Calculations on hexagonal WFe [P6_3/mmc, no. 194] with r2SCAN with spin-orbit coupling in second variation yield a r2SCAN orbital moment on the atom with the largest magnetic moment of 0.145 μ_B.